Computed values

We ran r2SCAN+rVV10 on a neutral vacancy on the sulfur sublattice (site 4 of 4) in Zr₂NbMoS₈ in Imm2 (24-atom cell) and found that its mean outward shift of the defect site's first shell of neighbours is 0.137 Å and its largest shift of a host atom is 0.477 Å.
We ran r²SCAN on a neutral titanium-on-tantalum antisite in TiTaCo₃Cu in R3m (24-atom cell) and found that its mean outward shift of the defect site's first shell of neighbours is -0.003 Å and its largest shift of a host atom is 0.101 Å.
When a neutral yttrium-on-scandium antisite in Y₅Sc₃As₈ in R-3m (32-atom cell) is calculated with r²SCAN, the mean outward shift of the defect site's first shell of neighbours is 0.069 Å and the largest shift of a host atom is 0.070 Å.
When a neutral vacancy on the nitrogen sublattice (next to 2 Al and 2 In) in In₂GaAl₂N₅ in I-4m2 (50-atom cell) is calculated with r²SCAN, the mean outward shift of the defect site's first shell of neighbours is 0.012 Å and the largest shift of a host atom is 0.229 Å.
When a neutral vacancy on the molybdenum sublattice (site 1 of 3) in TiMo₃C₂N₂ in P3m1 (32-atom cell) is calculated with GGA-PBEsol, the mean outward shift of the defect site's first shell of neighbours is 0.087 Å and the largest shift of a host atom is 0.187 Å.
When a neutral Hg-on-Ti antisite in Ti2HgBr4 in C2/m (28-atom cell) is calculated with GGA-PBEsol, the mean outward shift of the defect site's first shell of neighbours is 0.210 Å and the largest shift of a host atom is 0.644 Å.
When a neutral Y-on-Sb antisite in YPd4Sb2 in P42/mnm (28-atom cell) is calculated with r²SCAN, the mean outward shift of the defect site's first shell of neighbours is 0.045 Å and the largest shift of a host atom is 0.393 Å.
We ran r²SCAN on a neutral phosphorus-on-boron antisite in Ca₃BPO₃ in P6₃/mmc (48-atom cell) and found that its mean outward shift of the defect site's first shell of neighbours is 0.052 Å and its largest shift of a host atom is 0.136 Å.
When a neutral vacancy on the gold sublattice (next to 8 Au, 3 Ti and 1 Zr) in ordered Zr₀.₅Ti₀.₅Au₃ in C2/m (32-atom cell) is calculated with r²SCAN, the mean outward shift of the defect site's first shell of neighbours is -0.079 Å and the largest shift of a host atom is 0.538 Å.
When a neutral Hg-on-Cd antisite in CdHgZn2S4 in I-4 (32-atom cell) is calculated with r²SCAN, the mean outward shift of the defect site's first shell of neighbours is 0.020 Å and the largest shift of a host atom is 0.021 Å.
When a neutral indium-on-scandium antisite in ScCo₂In in P4/mmm (32-atom cell) is calculated with r²SCAN, the mean outward shift of the defect site's first shell of neighbours is 0.007 Å and the largest shift of a host atom is 0.036 Å.
We ran r²SCAN on a neutral vacancy on the silver sublattice in AgCuHgGeTe₄ in I-4 (32-atom cell) and found that its mean outward shift of the defect site's first shell of neighbours is -0.194 Å and its largest shift of a host atom is 0.213 Å.
When a neutral vacancy on the bismuth sublattice in InSnBi in P3m1 (27-atom cell) is calculated with GGA-PBEsol, the mean outward shift of the defect site's first shell of neighbours is -0.090 Å and the largest shift of a host atom is 0.192 Å.
We ran GGA-PBEsol on a neutral vacancy on the oxygen sublattice (site 2 of 3) in ZrTi₂O₆ in C2 (36-atom cell) and found that its mean outward shift of the defect site's first shell of neighbours is -0.149 Å and its largest shift of a host atom is 0.607 Å.
We ran r²SCAN on a neutral vacancy on the sodium sublattice in RbKNaSb in F-43m (32-atom cell) and found that its mean outward shift of the defect site's first shell of neighbours is -0.246 Å and its largest shift of a host atom is 0.598 Å.
We ran r²SCAN on a neutral vacancy on the lead sublattice (site 2 of 3) in MgPb₆S₇ in P-1 (28-atom cell) and found that its mean outward shift of the defect site's first shell of neighbours is 0.093 Å and its largest shift of a host atom is 0.410 Å.
We ran r²SCAN on a neutral silver-on-yttrium antisite (site 2 of 2) in Y₃Pd₁₂Ag in P4/mmm (32-atom cell) and found that its mean outward shift of the defect site's first shell of neighbours is -0.035 Å and its largest shift of a host atom is 0.077 Å.
When a neutral aluminum-on-chromium antisite in AgCr₄AlS₈ in F-43m (28-atom cell) is calculated with r²SCAN (remark: not the ground state), the mean outward shift of the defect site's first shell of neighbours is -0.001 Å and the largest shift of a host atom is 0.024 Å.
When a neutral Ni-on-V antisite in VNiGa in I4mm (27-atom cell) is calculated with r²SCAN, the mean outward shift of the defect site's first shell of neighbours is -0.011 Å and the largest shift of a host atom is 0.053 Å.
We ran r²SCAN on a neutral antimony-on-arsenic antisite (site 3 of 3) in In₄Ga₂As₃Sb₃ in Pm (24-atom cell) and found that its mean outward shift of the defect site's first shell of neighbours is 0.115 Å and its largest shift of a host atom is 0.134 Å.
When a neutral vacancy on the gallium sublattice (next to 2 N) in Ga₄NPAs₂ in Amm2 (32-atom cell) is calculated with r²SCAN (remark: doubtful: the result may have an error that comes from the set-up or the analysis), the mean outward shift of the defect site's first shell of neighbours is 0.572 Å.
We ran r²SCAN on a neutral vacancy on the tellurium sublattice (site 6 of 6) in Mg₂CdZn₃Te₆ in P1 (24-atom cell) and found that its mean outward shift of the defect site's first shell of neighbours is -0.054 Å and its largest shift of a host atom is 1.244 Å.
We ran r²SCAN on a neutral vacancy on the iridium sublattice in BaIr in R-3m (28-atom cell) and found that its mean outward shift of the defect site's first shell of neighbours is 0.310 Å and its largest shift of a host atom is 0.311 Å.
We ran r²SCAN on a neutral yttrium-on-manganese antisite in YMn₂B₂ in I4/mmm (25-atom cell) and found that its mean outward shift of the defect site's first shell of neighbours is 0.327 Å and its largest shift of a host atom is 0.332 Å.